## β-cristobalite SiO₂ [I4̄2d, no. 122], (1 1 0) face, slab thickness = 12.5 Å
revPBE+D3(BJ) results
E_vac − E_CBM: 4.21 eV
expt.: SiO2 (phase not stated): electron affinity = 0.9 eV